When SiHCl3* → SiHCl2* + Cl* on F-precovered, Si-terminated NbSi2(10-12) (16.3 F/nm²) (1.53 nm² of surface per periodic cell) is calculated with RPBE//rev-vdW-DF2 (remark: not checked against measurements; the surface itself rearranges; the layer rearranges into a higher form than its reference, and a lower one may exist; an adsorbed state may be short-lived; the layer has a lower arrangement that the search missed; may include a further rebuilding of the surface), the reaction energy with each species adsorbed separately is 2.40 eV. We ran HSE06-D3(BJ)//r2SCAN+rVV10 on the reaction SnH4(g) → SnH3* + H* (dissociative adsorption) at the two atoms of the upper terrace's last dimer (bare Si and bare Si) on clean Si(001)-2×1 with rebonded SB steps (4.73 nm² cell) (remark: not checked against measurements; the steps were kept buckled, though a level form with spins is lower in some methods) and found that its E_rxn (product vs. separated reactants) is -2.58 eV. We ran RPBE//rev-vdW-DF2 on the reaction CH3CHCHCH2* → CH2CHCHCH2* + H* on Rh(100) (remark: not checked against measurements) and found that its reaction energy with each species adsorbed separately is -0.22 eV. We ran optB88-vdW//rev-vdW-DF2 on the elementary step CH2CHCHC* → CHCHCHC* + H* on the Al/Cu-terminated η2-CuAl(001) surface, with cell axes ordered b < c < a (remark: not checked against measurements) and found that its reaction energy with each species adsorbed separately is 0.33 eV. When the surface reaction Ni(CH2CHCH2)2* + H* → Ni(CH2CHCH2)* + CH3CHCH2* on the Al-terminated Ni2Al3(10-11) surface is calculated with RPBE//rev-vdW-DF2 (remark: this method puts whole depositions too far uphill), the reaction energy with each species adsorbed separately is -1.00 eV. We ran r2SCAN+rVV10//rev-vdW-DF2 on the reaction Zr(cyclo[CCHCHCHCH])Cl3* → ZrCl3* + cyclo[CCHCHCHCH]* on Si-terminated ZrSi2(021) (axes c < a < b) (remark: this method puts whole depositions too far uphill) and found that its reaction energy with each species adsorbed separately is -0.18 eV. We ran r2SCAN+rVV10//rev-vdW-DF2 on Ir(100): BHOC(CF3)(CHC(CF3)(O))* -> BOC(CF3)(CHC(CF3)(O))* + H* (remark: not checked against measurements) and found that its reaction energy with each species adsorbed separately is -1.02 eV. When the etch step (*C)Si(OH)3 + H2O(g) → *CH + Si(OH)4(g) (H2O breaking the last Si-C back bond; once the site has reacted with 2 H2O) on 4H-SiC(0001) slab whose top-layer Si atoms are each capped with a single H (computational cell spanning 0.98 nm² in the surface plane) is calculated with HSE06-D3(BJ)//r2SCAN+rVV10 (remark: not checked against measurements; may include the relief of strain in an etched pit; on the hexagonally stacked one of this polytype's two terraces), the relative energy of the separated products (separated reactants = 0) is -2.64 eV, the E(adsorbed products) − E(separated reactants) is -3.24 eV and the desorption energy E_des of the volatile product is 0.60 eV. We ran r2SCAN+rVV10 on the etch step *TaCl2 + *Cl → TaCl3(g) (the Ta is an adatom, and takes Cl from the terrace) on Ta(110) with a terrace Cl density of 0.8 per nm² (simulation cell with a 1.23 nm² cross-section parallel to the surface) (remark: not checked against measurements) and found that its E_rxn to the isolated products is 5.76 eV, its reaction energy to the adsorbed product in its lowest form found is 0.24 eV and its E_des of the product from its lowest-energy adsorbed state found is 5.51 eV. We ran optB88-vdW//rev-vdW-DF2 on MoOI4* dissociation to MoOI3* and I* on Mo/Si-terminated t-MoSi2(110) (remark: this method puts whole depositions too far uphill) and found that its reaction energy with each species adsorbed separately is -0.52 eV. When the reaction N-SiH(NMe2)2* + N → N-Si(NMe2)2* + NH (hydrogen abstraction by a radical; following N-H* + SiH(NMe2)3 → N-SiH(NMe2)2* + HNMe2; the grafted Si is bonded to one NH of the surface) on β-Si3N4(0001) with NH2 at 6.0 × 10¹⁴ cm⁻² and NH at 6.0 × 10¹⁴ cm⁻² (calculated in a cell of 1.50 square nanometers) is calculated with rev-vdW-DF2//r2SCAN+rVV10 (remark: not checked against measurements), the ΔE from infinitely separated reactants to infinitely separated products is 0.29 eV, the reaction energy from separated reactants to separated products at the most favorable site found is 0.24 eV, the ΔE_rxn from separated reactants to products still adsorbed on the surface is 0.05 eV and the desorption energy of the gaseous byproduct is 0.23 eV. When the reaction O-H* + In(acac)3 → O-In(acac)2* + Hacac (first ligand exchange) on hydroxylated wurtzite ZnO(0001), with 5.6 bridging OH per nm² (1.08 nm² cell) is calculated with HSE06-D3(BJ)//r2SCAN+rVV10 (remark: not checked against measurements; the polar slab has an unscreened field), the reaction energy after desorption of the gaseous product, relative to the separated reactants is -0.92 eV, the reaction energy at the most stable site found, from separated reactants to separated products is -1.07 eV, the reaction energy to the adsorbed product state, referenced to the separated reactants, before desorption is -1.97 eV and the desorption energy E_des (gaseous product) is 1.05 eV. We ran r2SCAN+rVV10//rev-vdW-DF2 on the decomposition of chemisorbed or physisorbed CH3I to surface-bound CH3 and I on Co/Si-terminated CoSi2(110) (remark: not checked against measurements) and found that its reaction energy with each species adsorbed separately is -1.43 eV. When the reaction Si-C + H2S → Si-SH + H-C of one molecule with one Si-C bond in hydrogen-free a-SiOC containing 9 at.% carbon (Si42C10O64 cell) (at a representative 1.93 Å Si–C bond, with the attacked Si coordinated by 2 O and 2 C, and the leaving C by 4 Si at 108°, 111° and 127° to that bond) is calculated with rev-vdW-DF2 on r2SCAN+rVV10 geometries (remark: the same calculation in r2SCAN+rVV10 missed its lab check on reaction energies; the glass is a bond-switching model), the net reaction energy E_rxn (reference: molecule in vacuum and empty glass matrix, negative values favorable) is 0.72 eV. When the surface step N2H4* + F* → NH2NH* + HF* on an Mo(321) slab carrying 10.8 preadsorbed F atoms per nm² (1.11 nm² of surface per periodic cell) is calculated with optB88-vdW//rev-vdW-DF2 (remark: not checked against measurements; the layer rearranges into a higher form than its reference, and a lower one may exist), the reaction energy with each species adsorbed separately is 0.44 eV. We ran RPBE//rev-vdW-DF2 on the reaction HfF* + H* → Hf* + HF* on Si-terminated HfSi(210) (axes b < c < a) (remark: this method puts whole depositions too far uphill) and found that its reaction energy with each species adsorbed separately is 2.38 eV.